First-principles data

| crystal | system | method | remark | result |
|---|---|---|---|---|
| 180° DW on (010) in o-ZrO2 (Pca21) | with the tetragonal pattern reversed and the polar layers in register, which is locally Pbca, strained across the polar axis by 0% along a and -3% along b | LDA on r2SCAN+rVV10 geometries | not checked against measurements | DW energy -64 mJ/m²; E_b for moving the whole wall by one step via oxygen crossing the cation plane 149.0 mJ/m² |
| 180° DW on (010) in o-HfO2 (Pca21) | tetragonal mode keeps its sign, polar-layer registry shifted by half a unit cell, lattice strain of 0% in a and -1.5% in b, normal to the polar direction | HSE06 on r2SCAN+rVV10 geometries | not checked against measurements | DW energy 383.3 mJ/m²; barrier for the whole wall to move one step, with oxygen staying in its cation tetrahedron 43.8 mJ/m² |
| the 180° domain wall on (10-10) in R3c LiNbO3 | the X wall, at -1% biaxial strain across the polar axis | PBEsol | not checked against measurements | DW energy 168.1 mJ/m²; barrier to domain-wall propagation by one step, whole wall moving together 22.4 mJ/m²; change in polarization across the domain wall 164.2 μC/cm2 |
| 180° DW on (100) in o-Hf0.5Zr0.5O2 (Pca21) | with the tetragonal pattern reversed and the polar layers in register, cations ordered in planes that alternate along c | r2SCAN+rVV10 | not checked against measurements | DW energy 249.7 mJ/m²; E_b for moving the whole wall by one step via oxygen crossing the cation plane 35.6 mJ/m²; field that removes the barrier for the whole wall to move at 0 K (with oxygen crossing the cation plane) 2.4 MV/cm; polarization change across the domain wall, with oxygen crossing the cation plane 134.4 μC/cm2; excess length normal to the domain wall -6 pm |
| (31-40)-oriented 180° domain wall in CuBr with the wurtzite structure | IDB* inversion domain boundary, kinks every 3½ unit cells, wall step by motion of these kinks, biaxial strain of -3% normal to the c axis | PBEsol | not checked against measurements; the cell's two walls may interact; a lower form on the path isn't counted | DW energy -64.6 mJ/m²; barrier to domain-wall propagation by one step, whole wall moving together 24.7 mJ/m² |
| the 180° domain wall on (11-20) in wurtzite ZnSe | the armchair inversion boundary, at -3% biaxial strain across the polar axis | HSE06 on r2SCAN+rVV10 geometries | not checked against measurements | DW energy 183.2 mJ/m²; barrier to domain-wall propagation by one step, whole wall moving together 144.9 mJ/m² |
| (10-10)-oriented 180° domain wall in ZnO with the wurtzite structure | IDB* zigzag inversion domain boundary, +5% biaxial strain perpendicular to the c axis | PBEsol | not checked against measurements | DW energy 107.3 mJ/m²; barrier to domain-wall propagation by one step, whole wall moving together 94.5 mJ/m²; change in polarization across the domain wall 127.5 μC/cm2 |
| (11-20)-oriented 180° domain wall in Al0.917B0.083N with the wurtzite structure | armchair inversion domain wall, one random 240-site supercell | r2SCAN on r2SCAN+rVV10 geometries | not checked against measurements | DW energy 298 mJ/m²; mean barrier for sideways motion of the flat domain wall by one step 272 mJ/m² |
| (21-30)-oriented 180° domain wall in SiC with the wurtzite structure | IDB* inversion domain boundary, kinks every 2½ unit cells, wall step by motion of these kinks, biaxial strain of -2% normal to the c axis | HSE06 on r2SCAN+rVV10 geometries | not checked against measurements | DW energy 601.8 mJ/m²; barrier to domain-wall propagation by one step, whole wall moving together 432.5 mJ/m² |
| (10-10)-oriented 180° domain wall in GaN with the wurtzite structure | IDB* zigzag inversion domain boundary, +1% biaxial strain perpendicular to the c axis | r2SCAN | not checked against measurements | DW energy 304.2 mJ/m²; barrier to domain-wall propagation by one step, whole wall moving together 510.2 mJ/m²; change in polarization across the domain wall 259.6 μC/cm2 |
| (10-10)-oriented 180° domain wall in Al0.750Sc0.250N with the wurtzite structure | IDB*-type inversion domain wall (zigzag), one random occupation of a 216-site cell | HSE06 on r2SCAN+rVV10 geometries | not checked against measurements | DW energy 156 mJ/m²; mean barrier for sideways motion of the flat domain wall by one step 380 mJ/m² |
| (10-10)-oriented 180° domain wall in Ga0.917In0.083N with the wurtzite structure | IDB*-type inversion domain wall (zigzag), one random occupation of a 216-site cell | HSE06 on r2SCAN+rVV10 geometries | not checked against measurements | DW energy 288 mJ/m²; mean barrier for sideways motion of the flat domain wall by one step 568 mJ/m² |
| (21-30)-oriented 180° domain wall in BN with the wurtzite structure | IDB* inversion domain boundary, kinks every 2½ unit cells, wall step by motion of these kinks, biaxial strain of +2% normal to the c axis | PBEsol | not checked against measurements | DW energy 843.3 mJ/m²; barrier to domain-wall propagation by one step, whole wall moving together 594.7 mJ/m²; change in polarization across the domain wall 413.5 μC/cm2 |
| (10-10)-oriented 180° domain wall in AlN with the wurtzite structure | IDB* zigzag inversion domain boundary, -3% biaxial strain perpendicular to the c axis | PBEsol | not checked against measurements | DW energy 289.7 mJ/m²; barrier to domain-wall propagation by one step, whole wall moving together 686.5 mJ/m²; change in polarization across the domain wall 297.9 μC/cm2 |
| (11-20)-oriented 180° domain wall in Al0.750Mg0.125Ti0.125N with the wurtzite structure | armchair inversion domain wall, one random 240-site supercell | r2SCAN on r2SCAN+rVV10 geometries | not checked against measurements | DW energy 249 mJ/m²; mean barrier for sideways motion of the flat domain wall by one step 217 mJ/m² |
| the 180° domain wall on (11-20) in wurtzite Al0.500Sc0.250Ga0.250N | the armchair inversion boundary, one random arrangement of 240 sites | PBEsol on r2SCAN+rVV10 geometries | not checked against measurements | DW energy 214 mJ/m²; mean barrier for sideways motion of the flat domain wall by one step 193 mJ/m² |